* CrCu3 [#139], cell parameters taken from CrAu3: HSE06 hybrid DFT calculated band-gap energy 0.00 eV